## La2SbTe3 (space group P4/nmm), neutral Te vacancy (site 3 of 3), 24-atom cell
PBEsol results
remark: doubtful
average DOS within approximately ±0.4 eV of the Fermi level: 0.284 states/eV per atom